| Compound | Symmetry | Method | Density of states within about 0.2 eV of the Fermi energy [states/eV per atom] |
|---|---|---|---|
| Sn$_2$TiZr | Pmn2$_1$ | r2SCAN | 0.347 |